GGA-PBEsol gives the AgNaCl2 (1 1 0) surface (P4/mmm) (t_film = 5.5 Å) a mean distance to the nearest neighbour of 2.690 Å, a distance between the film's outermost nuclei of 3.078 Å and a shortest distance between two atoms of 2.625 Å.
GGA-PBEsol gives the GeS (11-20) surface (R3m) (t_film = 22.6 Å) a mean distance to the nearest neighbour of 2.472 Å, a distance between the film's outermost nuclei of 20.66 Å and a shortest distance between two atoms of 2.370 Å.
PBE+D3(BJ) gives a 2D slab of NiPS3 (C2/m) (layer count 2) (remark: not the ground state) a mean distance to the nearest neighbour of 2.126 Å, a height between the outermost atoms of 9.240 Å and a mean spacing of the layers of 6.192 Å.
r²SCAN predicts that the cubic SrSi2 (0 0 1) surface (t_film = 8.1 Å) has a mean distance to the nearest neighbour of 2.596 Å, a distance between the film's outermost nuclei of 6.892 Å and a shortest distance between two atoms of 2.309 Å.
GGA-PBE predicts that a (110) film of AlAs (about 10 Å thick, with Sb for the outermost As) has a mean distance to the nearest neighbour of 2.489 Å, a height between the outermost atoms of 9.113 Å and a distance from a replaced site to the nearest atom of the rest of the film of 2.598 Å.
r²SCAN+D3(BJ) gives a 2D slab of BiSbTe3 (P21/m) (1L nanosheet) a mean distance to the nearest neighbour of 3.014 Å, a height between the outermost atoms of 7.481 Å, a lattice constant a of 4.315 Å and a lattice constant b of 7.488 Å.
GGA-PBEsol predicts that the D03 GaFe3 (1 1 0) surface (t_film = 6.0 Å) has a mean distance to the nearest neighbour of 2.429 Å, a distance between the film's outermost nuclei of 4.315 Å and a shortest distance between two atoms of 2.389 Å.
r²SCAN gives the Mo5W (1 0 0) surface (C2/m) (t_film = 3.8 Å) a mean distance to the nearest neighbour of 2.450 Å, a distance between the film's outermost nuclei of 2.237 Å and a shortest distance between two atoms of 2.333 Å.